DFT results

We ran r2SCAN+U+rVV10 on Cr(OH)2F·H2O (No. 4) and found that its chain–chain binding energy E_bind is 321 meV/Å and its interchain binding energy without dispersion correction is 231 meV/Å.